Within r²SCAN+rVV10, La4C3 (I-43d, #220) is found to have a magnetic moment of 0.00 Bohr magnetons per atom.

Within r²SCAN+rVV10, AlGa2BaLiN4 (I4/m, #87) is found to have an E_form of -0.93 eV/atom.